Calculated properties

RhRb3ClF5 (Cm, #8) by DFT-LDA (remark: doubtful: it includes the strain energy of another functional's geometry) -> energy of mixing from Rb3RhCl6 and Rb3RhF6 in the P-3m1 structure 6.312 meV/atom
RhRb3Cl5F (Cm, #8) by rev-vdW-DF2 (remark: doubtful: it includes the strain energy of another functional's geometry) -> energy of mixing from Rb3RhCl6 and Rb3RhF6 in the P-3m1 structure 5.871 meV/atom